{"compound": "InAl3STe5", "space_group": "Cm", "method": "DFT-LDA", "remark": "doubtful: it includes the strain energy of another functional's geometry", "E_form [eV atom⁻¹]": -0.43}
{"compound": "InPd2Ti", "space_group": "P4/mmm, no. 123", "method": "r2SCAN meta-GGA", "E_form [eV atom⁻¹]": -0.60}
{"compound": "PbSi6C3", "space_group": "R3m, no. 160", "method": "HSE06 hybrid DFT", "remark": "doubtful: it includes the strain energy of another functional's geometry", "E_form [eV atom⁻¹]": 0.25}
{"compound": "CuLaSe", "space_group": "P4/nmm, no. 129", "method": "r2SCAN meta-GGA", "E_form [eV atom⁻¹]": -0.86}
{"compound": "TaPt6Ga", "space_group": "Cmmm", "method": "r2SCAN meta-GGA", "E_form [eV atom⁻¹]": -0.62}
{"compound": "VLi3Te4", "space_group": "P-43m, no. 215", "method": "r2SCAN meta-GGA", "E_form [eV atom⁻¹]": -0.74}
{"compound": "Sc2SnSe4", "space_group": "R-3m, no. 166", "method": "rev-vdW-DF2", "E_form [eV atom⁻¹]": -1.30}
{"compound": "In2Au2AgNi", "space_group": "P3m1, no. 156", "method": "DFT (PBEsol)", "E_form [eV atom⁻¹]": -0.08}
{"compound": "MoLaO4", "space_group": "C2/c, no. 15", "method": "vdW-DF2", "remark": "doubtful: it includes the strain energy of another functional's geometry", "E_form [eV atom⁻¹]": -3.04}
{"compound": "ordered Mg0.4Zn0.6S", "space_group": "I-4m2, no. 119", "method": "r2SCAN meta-GGA", "E_form [eV atom⁻¹]": -1.24}
{"compound": "V3CoP4", "space_group": "Pm, no. 6", "method": "PET-OMat-S (machine-learned potential)", "E_form [eV atom⁻¹]": -0.71}
{"compound": "MnLiAsO", "space_group": "Pmma, no. 51", "method": "r²SCAN+rVV10", "remark": "doubtful: it includes the strain energy of another functional's geometry", "E_form [eV atom⁻¹]": -1.35}